DFT results

trigonal GeSi2 (No. 164) by r²SCAN (remark: doubtful: it includes the strain energy of another functional's geometry) → E_f 0.0 eV per atom
rhombohedral HgSnAsBi (No. 160) by DFT-LDA → E_f 0.2 eV per atom
cubic Hg3CoDy (No. 221) by GGA-PBE → E_f -0.1 eV per atom
orthorhombic Si3GeSn2 (No. 44) by GGA-PBE → E_f 0.1 eV per atom
cubic Mn4N (No. 221) by GGA-PBEsol (remark: doubtful) → E_f -0.2 eV per atom; vs experimental value: formation enthalpy -0.265 eV/atom (ε, 298 K)
tetragonal AgSrSeCl (No. 129) by GGA-PBEsol → E_f -1.4 eV per atom
tetragonal CdCs3Br5 (No. 140) by r²SCAN → E_f -1.8 eV per atom
wurtzite SiC, starting from the wurtzite structure by GGA-PBE → E_f -0.3 eV per atom; vs experimental value: SiC (β, cubic, F-43m): formation enthalpy -65.3 kJ/mol (298 K)
tetragonal Cu3Co3Fe2 (No. 99) by DFT-LDA (remark: doubtful: it includes the strain energy of another functional's geometry) → E_f 0.2 eV per atom
orthorhombic PtNiGeSi (No. 31) by r²SCAN → E_f -0.5 eV per atom
Ba2Ni4Ge5 (Cmcm) by GGA-PBE → E_f -0.4 eV per atom
monoclinic Cd3Pd3P2 (No. 6) by GGA-PBEsol → E_f -0.3 eV per atom
Al4P3Bi (Amm2) by r²SCAN → E_f -0.5 eV per atom
GaAl (Cmmm) by GGA-PBEsol → E_f 0.1 eV per atom
rhombohedral Sn2SeTe (No. 166) by DFT-LDA (remark: doubtful: it includes the strain energy of another functional's geometry) → E_f -0.3 eV per atom
orthorhombic NbLuO4 (No. 26) by GGA-PBE → E_f -3.0 eV per atom